compound & symmetry & theory & electronic density of states near the Fermi level (within about 0.4 eV) [states/eV per atom] \\
\hline
MgInSc₂Ni & Cmcm & r²SCAN+rVV10 & 0.490 \\